DFT results

With SevenNet-l3i5 (machine-learned potential), we obtain for Sr2ZnF6 (I4/mmm) a volume of 14.5 Å³/atom.